Sb2SiS6 (C2) / r2SCAN+rVV10 / net spin moment 0.00 μB/atom
BeSiAsP (Cc) / r2SCAN meta-GGA / net spin moment 0.00 μB/atom
Al2ZnSrS5 (C222) / r2SCAN meta-GGA / net spin moment 0.00 μB/atom
Li2B3O4N (Cmc21) / r2SCAN meta-GGA / net spin moment 0.00 μB/atom
TiO(NO3)2 (P21/m) / r2SCAN+U+rVV10 / net spin moment 0.00 μB/atom
Li2FeF4 (I41/amd) / r2SCAN+U / net spin moment 0.00 μB/atom
pyrochlore gadolinium ruthenate / r2SCAN meta-GGA (remark: the magnetic order is undecided) / net spin moment 0.00 μB/atom
Co3Mn2Si (Cmmm) / r2SCAN meta-GGA / net spin moment 1.52 μB/atom